AgCo3H2P3O12 (C2/c, no. 15) was studied in r2SCAN+U shifted to the HSE06 gap, where its refractive index (589 nm, nearly ⊥ ab plane) equals 1.74, its index of refraction at 9° to the a-axis for a wavelength of 589 nm equals 1.76 and its refractive index nb at 589 nm equals 1.79.